At the PET-OMat-S (machine-learned potential) level, Ta2CP [P4/mmm] shows an energy of mixing from TaC and TaP in the Fm-3m structure of 329.2 meV/atom.